1. tetragonal cesium platinum arsenide (Cs2PtAs4) in P4_2/mmc, tetragonal: r2SCAN volume 34.7 Å³ per atom
2. tetragonal double perovskite AuAgCs2Cl6: r2SCAN+rVV10 density 4.57 g/cm³, energy above competing phases -16 meV/atom, cohesive energy 3.02 eV/atom
3. orthorhombic TaZnO3F in Amm2, orthorhombic, gap: HSE06: the Bethe-Salpeter equation (on r2SCAN's bands) binding energy of the lowest singlet exciton by the Bethe-Salpeter equation 0.947 eV, height of the first bright exciton above the lowest singlet 460 meV, total oscillator strength of the first bright exciton 1.02 per nm³, best-polarised oscillator strength of the first bright exciton 3.1 per nm³, height of the lowest singlet exciton above the lowest triplet 56.9 meV
4. cubic ZrTiZn2 intermetallic in Fm-3m, cubic: r2SCAN magnetic moment 0.00 μB per atom